compound; space group; system; method; remark; result
KCeSe4 (potassium cerium selenide); P4/nbm; (1 0 0) facet, 6.3 Å film; EV93; -; magnetic moment 0.17 μB per atom
hexagonal lithium manganese borate; -; palladium on the lithium site (PdLi), 1 in 6; r²SCAN+rVV10; not the ground state; "net spin moment of the cell 31 μB; largest spin moment on one atom 4.295 μB"
SrAl2H2 (strontium aluminum hydride); -; slab cut parallel to the (11-20) plane, about 14 Å thick, with F for the outermost H; DFT-PBEsol; -; "height between the outermost atoms 11.48 Å; distance from a replaced site to the nearest atom of the rest of the film 1.820 Å"
Ru3PtGeSi3; P4mm; -; DFT-PBEsol; -; bulk modulus 247 GPa
scheelite-type zirconium germanate; -; manganese on the germanium site (MnGe), 25% Mn; DFT-PBEsol; -; "calculated widest gap near the Fermi level 1.205 eV; calculated gap between filled and empty levels 1.205 eV"
Pb7S2Se5; C2/m; -; DFT-HSE06; -; "calculated widest gap near the Fermi level 0.779 eV; calculated gap between filled and empty levels 0.779 eV"
Sr3In4Ge2; C2/m; (010) surface, 4.6 Å film; DFT-PBEsol; -; work function 3.23 eV
wolframite-type NiMoO4; P2/c; Ti substituting for Mo, 1 in 8; r²SCAN0; not the ground state; "calculated gap between filled and empty levels 1.850 eV; net spin moment of the cell 14 μB; largest spin moment on one atom 1.758 μB"
AgCuHgGeTe4; I-4; cadmium on the mercury site (CdHg), 1 in 5; vdW-DF2; -; substitution energy -0.89 eV
HfNi4Al3 intermetallic; R-3m; neutral nickel vacancy (VNi) (next to 5 Al, 3 Hf and 6 Ni), 32-atom cell; DFT-r2SCAN; -; "mean outward shift of the defect site's first shell of neighbours -0.012 Å; largest shift of a host atom 0.189 Å"
Mg12Zn2AlGa; P4/mmm; -; DFT-HSE06; -; density of states within about 0.4 eV of the Fermi level 0.313 states/eV per atom
RhAsS; P213; -; DFT-HSE06; -; calculated smallest direct gap 2.300 eV
Pd6Ge2As; P-62m; -; DFT-r2SCAN; -; "lattice constant a 6.763 Å; lattice constant c 3.447 Å; density 10.44 g/cm³; mean distance to the nearest neighbour 2.535 Å; shortest distance between two atoms 2.477 Å"
copper metasilicate; Pmma; -; PBEsol+SOC; not the ground state; magnetic moment 0.20 μB per atom
Sc2VAlO6 (scandium vanadium aluminum oxide); R3; silicon on the aluminum site (Si_{Al}), 1 in 4; HSEsol; -; net spin moment of the cell 9 μB
NiAgCu2Al6 intermetallic; Cm; (0 1 0) facet, 4.1 Å film; DFT-PBEsol; -; work function 4.58 eV